| compound | space group | case | theory | remark | result |
|---|---|---|---|---|---|
| BaB2HfO6 | R-3 | +2% [11-20] uniaxial strain | HSE06 | without LO-TO splitting | highest zone-center phonon frequency 1275 cm-1 |
| rubidium scandium gallium bromide Rb2ScGaBr6 | R-3 | - | vdW-DF3-opt1 | - | formation energy -1.81 eV/atom |
| CaCd2Ag2 intermetallic | I4/mmm | - | MS-B86bl | - | density of states within about 0.2 eV of the Fermi level 0.440 states/eV per atom |
| MgZrZn | P4/nmm | - | r²SCAN | without LO-TO splitting | highest zone-center phonon frequency 243 cm-1 |
| Mo2CuRh intermetallic | P4/mmm | - | PET-MAD-S 1.6 (machine-learned potential) | - | formation energy 0.11 eV/atom |
| TaNb3Cr8 intermetallic | P-4m2 | - | MS-PBEl | - | formation energy 0.08 eV/atom |
| LaIBr2 | Cmc2_1 | - | rev-vdW-DF2 | - | bulk modulus 21 GPa |
| magnesium cadmium rhodium germanide MgCd3Rh4Ge2 | Cm | - | PET-OMat-S (machine-learned potential) | - | formation energy -0.33 eV/atom |
| LaYNiCu intermetallic | Amm2 | - | r²SCAN | - | formation energy -0.26 eV/atom |
| cesium aluminum telluride CsAlTe2 | Ama2 | - | HSE06+BSE | - | binding energy of the lowest direct exciton 0.900 eV |
| PdSiS4 | C2/m | - | TASK | doubtful | mean electron effective mass 0.45 m_e |
| RbHS | Cmcm | -1% biaxial strain in the (001) plane | r2SCAN+D3(BJ) | - | lowest optical phonon at the zone centre (negative if imaginary) 51.86 cm⁻¹; mean electronic relative permittivity 2.779; long-wavelength refractive index (mean over directions) 1.667 |